Computed values

rearranged form of amorphous SiO2 with OH, surface area of 1.45 nm² per cell
functional: HSE06//r²SCAN+rVV10
remark: one patch of a glass that a learned potential made
highest occupied level of the slab's upper half (relative to vacuum): -9.01 eV
lowest unoccupied level of the slab's upper half (relative to vacuum): -1.45 eV